At the r2SCAN shifted to the HSE06 gap level, Zn2CdNa2O4 (C2/m) shows a n(589 nm) at 13° from the a axis of 1.89, a b-axis refractive index at 589 nm of 1.93 and a n(589 nm) at 49° from c of 2.03.
At the r2SCAN+rVV10 shifted to the HSE06 gap level, Se2IBr (C2/c) shows a n(589 nm) at 45° from c of 2.34, a b-axis refractive index at 589 nm of 2.29 and a n(589 nm) at 43° from the a axis of 6.37.
At the r2SCAN+rVV10 shifted to the HSE06 gap level, VRb2As2 (Ibam) shows an index of refraction along a at a wavelength of 589 nm of 2.57, a b-axis refractive index at 589 nm of 2.51 and a nc(589 nm) of 3.72.
According to r2SCAN shifted to the HSE06 gap + SOC, KBiZn2Cl8 (R-3) has an ordinary refractive index at 589 nm of 1.97 and a nc(589 nm) of 1.98.
According to r2SCAN+rVV10 shifted to the HSE06 gap, ZrS2IBr (P-1) has a n(589 nm) at 16° from c of 2.50, an index of refraction at 29° to the b-axis for a wavelength of 589 nm of 2.53 and a n(589 nm) at 57° from the a axis of 2.67.
According to r2SCAN+rVV10 shifted to the HSE06 gap, BiLiNa2 (P63/mmc) has an ordinary refractive index at 589 nm of 3.73 and a nc(589 nm) of 4.04.
At the r2SCAN+U shifted to the HSE06 gap level, Mn3W(PO4)6 (R3) shows an ordinary refractive index at 589 nm of 2.10 and a nc(589 nm) of 2.09.
According to r2SCAN+rVV10 shifted to the HSE06 gap, C12H16Cl2CuN4O2 (P-1) has a n(589 nm) at 17° from the a axis of 1.61, an index of refraction at 33° to the b-axis for a wavelength of 589 nm of 1.81 and a n(589 nm) at 34° from c of 1.87.
According to r2SCAN shifted to the HSE06 gap, KBe2(BO3)F2 (R-3c) has an ordinary refractive index at 589 nm of 1.48 and a nc(589 nm) of 1.44. When KBe2(BO3)F2 (R32) is measured, the refractive index is 1.487 (at 400 nm, in the basal plane) and the refractive index is 1.406 (single crystal, at 589.3 nm, along c, oil immersion).
According to r2SCAN+U shifted to the HSE06 gap, Fe2Sr3O5 (Cmmm) has an index of refraction along a at a wavelength of 589 nm of 2.13, a b-axis refractive index at 589 nm of 2.11 and a nc(589 nm) of 2.49.
According to r2SCAN+rVV10 shifted to the HSE06 gap, C20H28N2O4 (P-1) has a n(589 nm) at 45° from the a axis of 1.62, a n(589 nm) at 51° from the a axis of 1.73 and an index of refraction at 35° to the b-axis for a wavelength of 589 nm of 2.18.
According to r2SCAN shifted to the HSE06 gap, HgNaAsO4 (Cmcm) has an index of refraction along a at a wavelength of 589 nm of 1.82, a b-axis refractive index at 589 nm of 1.92 and a nc(589 nm) of 2.00.
At the r2SCAN+rVV10 shifted to the HSE06 gap level, ScRb3Sb2Te6 (C2/m) shows a n(589 nm, E ⊥ ab) of 3.38, a b-axis refractive index at 589 nm of 4.06 and an index of refraction along a at a wavelength of 589 nm of 4.19.
According to r2SCAN+rVV10 shifted to the HSE06 gap, C12H14O2S (P-1) has a n(589 nm) at 30° from the a axis of 1.62, a n(589 nm) at 21° from c of 1.88 and an index of refraction at 58° to the b-axis for a wavelength of 589 nm of 1.97.
At the r2SCAN+U shifted to the HSE06 gap level, Cr2NiRbO8 (P-3) shows an ordinary refractive index at 589 nm of 2.60 and a nc(589 nm) of 2.31.
At the r2SCAN+rVV10 shifted to the HSE06 gap level, C24H44N2O4 (P-1) shows a n(589 nm) at 32° from c of 1.53, an index of refraction at 50° to the b-axis for a wavelength of 589 nm of 1.62 and a n(589 nm) at 39° from the a axis of 1.66.
According to r2SCAN shifted to the HSE06 gap + SOC, InTlLi2Te4 (I-4) has an ordinary refractive index at 589 nm of 3.58 and a nc(589 nm) of 3.55.
According to r2SCAN+rVV10 shifted to the HSE06 gap, C12H8Cl2N2Pb (C2/c) has a n(589 nm) at 35° from c of 1.72, a b-axis refractive index at 589 nm of 2.03 and a n(589 nm) at 49° from the a axis of 2.27.
According to r2SCAN+rVV10 shifted to the HSE06 gap, C19H17NaO19Zn3 (P1) has a n(589 nm) at 25° from the a axis of 1.53, an index of refraction at 27° to the b-axis for a wavelength of 589 nm of 1.85 and a n(589 nm) at 5° from c of 1.86.
At the r2SCAN shifted to the HSE06 gap + SOC level, RePa3Cs2O12 (R-3m) shows an ordinary refractive index at 589 nm of 2.11 and a nc(589 nm) of 2.10.
At the r2SCAN shifted to the HSE06 gap level, Pu2SeF4 (R-3m) shows an ordinary refractive index at 589 nm of 2.17 and a nc(589 nm) of 2.19.
At the r2SCAN+rVV10 shifted to the HSE06 gap level, C15H22N2 (P21) shows a nc(589 nm) of 1.69, a n(589 nm) for E ⊥ bc of 1.73 and a b-axis refractive index at 589 nm of 1.73.
According to r2SCAN+rVV10 shifted to the HSE06 gap, C30H14CuF8O4 (P-1) has an index of refraction at 33° to the b-axis for a wavelength of 589 nm of 1.66, a n(589 nm) at 36° from c of 1.77 and a n(589 nm) at 37° from the a axis of 1.93.
According to r2SCAN+rVV10 shifted to the HSE06 gap, C12H14I6N2 (P-1) has an index of refraction at 35° to the b-axis for a wavelength of 589 nm of 1.93, a n(589 nm) at 5° from the a axis of 2.04 and a n(589 nm) at 25° from c of 3.73.